hexafluoroacetylacetone (enol) adsorbed on α-quartz SiO2(0001) with 9.7 geminal silanols per nm², molecular adsorption, coverage 0.70 nm⁻² / r2SCAN+rVV10 / surface distortion energy 0.22 eV / adsorbate contribution to the deformation energy 0.04 eV / interaction energy of the deformed adsorbate and surface -0.90 eV / nonlocal correlation contribution to the adsorption energy (dispersion) -0.38 eV
AlMe2Cl adsorbed on hydroxylated monoclinic ZrO2(-111), with 2.3 terminal OH, 2.3 bridging OH and 2.3 H2O per nm², coverage 0.75 per nm², intact / r2SCAN+rVV10 (remark: a bond of the surface opens) / surface distortion energy 0.96 eV / adsorbate contribution to the deformation energy 0.76 eV / interaction energy of the deformed adsorbate and surface -3.99 eV / nonlocal correlation contribution to the adsorption energy (dispersion) -0.38 eV
3-hexyne adsorbed on β-Si3N4(0001) with 6.0 F and 6.0 NH per nm², coverage 0.67 per nm², intact / r2SCAN+rVV10 / surface distortion energy 0.01 eV / adsorbate contribution to the deformation energy 0.01 eV / interaction energy of the deformed adsorbate and surface -0.57 eV / nonlocal correlation contribution to the adsorption energy (dispersion) -0.37 eV
AlMe2Cl adsorbed on fluorinated monoclinic HfO2(001), with 7.6 bridging F per nm², molecular adsorption, coverage 0.95 nm⁻² / r2SCAN+rVV10 (remark: one of several forms of this termination; the surface is metastable, as it has a lower form) / surface distortion energy 0.54 eV / adsorbate contribution to the deformation energy 0.66 eV / interaction energy of the deformed adsorbate and surface -3.34 eV / nonlocal correlation contribution to the adsorption energy (dispersion) -0.40 eV
Mo(CO)6 adsorption complex on O-terminated TiN(111), with the O overlayer continuing the N sublattice at 1 ML and one third of its atoms bonded to H, molecular adsorption, coverage 1.08 nm⁻² / r2SCAN+rVV10 (remark: an idealized termination) / surface distortion energy 0.01 eV / adsorbate contribution to the deformation energy 0.01 eV / interaction energy of the deformed adsorbate and surface -0.53 eV / nonlocal correlation contribution to the adsorption energy (dispersion) -0.32 eV
AlMe3 adsorbed on GaN(0001), with three F for every four top Ga atoms, molecular adsorption, coverage 0.95 nm⁻² / r2SCAN+rVV10 (remark: the slab has an unscreened polarization field; at best metastable, as a reacted form is lower in r2SCAN+rVV10; a bond of the surface opens) / surface distortion energy 2.46 eV / adsorbate contribution to the deformation energy 4.05 eV / interaction energy of the deformed adsorbate and surface -10.03 eV / nonlocal correlation contribution to the adsorption energy (dispersion) -0.43 eV
SiMe4 adsorbed on Ir(111), with a quarter layer of O in fcc hollows (2×2), molecular adsorption, coverage 0.98 nm⁻² / r2SCAN+rVV10 / surface distortion energy 0.05 eV / adsorbate contribution to the deformation energy 0.16 eV / interaction energy of the deformed adsorbate and surface -0.97 eV / nonlocal correlation contribution to the adsorption energy (dispersion) -0.49 eV
(1,5-cyclooctadiene)dimethylplatinum adsorbed on hydroxylated α-Al2O3(0001), with 15.3 bridging OH per nm², molecular adsorption, coverage 0.73 nm⁻² / r2SCAN+rVV10 / surface distortion energy 0.05 eV / adsorbate contribution to the deformation energy 0.03 eV / interaction energy of the deformed adsorbate and surface -0.97 eV / nonlocal correlation contribution to the adsorption energy (dispersion) -0.56 eV
acetylacetone (enol) adsorbed on fluorinated anatase TiO2(101), with 5.2 terminal F and 5.2 bridging F per nm², molecular adsorption, coverage 0.86 nm⁻² / r2SCAN+rVV10 (remark: a bond of the surface opens) / surface distortion energy 2.03 eV / adsorbate contribution to the deformation energy 0.92 eV / interaction energy of the deformed adsorbate and surface -3.73 eV / nonlocal correlation contribution to the adsorption energy (dispersion) -0.45 eV
NH(ads) on bare cubic-phase TaN(100), distorted, molecular adsorption, coverage 0.65 nm⁻² / r2SCAN+rVV10 (remark: the thin slab distorts; the surface is metastable, as it has a lower form) / surface distortion energy 1.87 eV / adsorbate contribution to the deformation energy 0.03 eV / interaction energy of the deformed adsorbate and surface -7.10 eV / nonlocal correlation contribution to the adsorption energy (dispersion) -0.06 eV / zero-point energy change upon adsorption (ΔZPE) 0.17 eV / ω_max of the adsorbate (harmonic) 3642 cm-1
Mo(CO)6 on the bare Y2O3(111) surface, bixbyite structure, molecular adsorption, coverage 0.52 nm⁻² / r2SCAN+rVV10 / surface distortion energy 1.31 eV / adsorbate contribution to the deformation energy 1.90 eV / interaction energy of the deformed adsorbate and surface -5.30 eV / nonlocal correlation contribution to the adsorption energy (dispersion) -0.59 eV
HfCp2Me2 adsorbed on Si(100)-(2×1), with one OH and one H on each dimer, and every OH on the same side of the row, molecular adsorption, coverage 0.85 nm⁻² / r2SCAN+rVV10 / surface distortion energy 0.11 eV / adsorbate contribution to the deformation energy 0.03 eV / interaction energy of the deformed adsorbate and surface -0.89 eV / nonlocal correlation contribution to the adsorption energy (dispersion) -0.46 eV